| Formula | Case | Functional | Remark | Result |
|---|---|---|---|---|
| OH-covered a-SiO$_{2}$ with 4.1 OH nm⁻² | reaction O-H* + Hf(NEtMe)4 → O-Hf(NEtMe)3* + HNEtMe (first ligand exchange), surface cell area 1.45 nm² | r2SCAN+rVV10 | not checked against measurements; one patch of a glass that a learned potential made | adsorption energy before reaction (negative if bound) -1.48 eV; reaction energy (from the separated reactants to the separated products) -2.06 eV; reaction energy (from the separated reactants to the adsorbed products, before desorption) -2.44 eV; desorption energy of the gaseous product 0.38 eV |
| Si(100) (2×1) dimer surface, one OH and one H per dimer, OH on the same-side atom of successive dimers | reaction O-H* + SiMe3(NMe2) → O-SiMe3* + HNMe2 (first ligand exchange), surface cell area 1.18 nm² | ωB97M-V//r2SCAN+rVV10 | not checked against measurements | adsorption energy before reaction (negative if bound) -0.79 eV; reaction energy (from the separated reactants to the separated products) -0.99 eV; reaction energy (from the separated reactants to the adsorbed products, before desorption) -1.32 eV; desorption energy of the gaseous product 0.34 eV |
| H-covered Ge(100)-(2×1) at 1 ML (one H per dimer atom) | reaction Ge-H* + Hf(NMe2)4 → Ge-NMe2* + HfH(NMe2)3 (ligand's swap with surface hydrogen), surface cell area 1.28 nm² | rev-vdW-DF2//r2SCAN+rVV10 | not checked against measurements | adsorption energy before reaction (negative if bound) -0.61 eV; reaction energy (from the separated reactants to the separated products) 0.87 eV; reaction energy (from the separated reactants to the separated products, at the best site found) 0.79 eV; reaction energy (from the separated reactants to the adsorbed products, before desorption) 0.19 eV; desorption energy of the gaseous product 0.67 eV |
| otherwise H-covered Si(001)-2×1 with rebonded SB steps | reaction SiH2Cl2(g) → SiHCl2* + H* (dissociative adsorption) at two neighbouring rebonded atoms at a step's foot (bare Ge and bare Ge), 4.73 nm² cell | r2SCAN+rVV10 | not checked against measurements | adsorption energy before reaction (negative if bound) -0.35 eV; reaction energy (from the separated reactants to the product) -2.14 eV |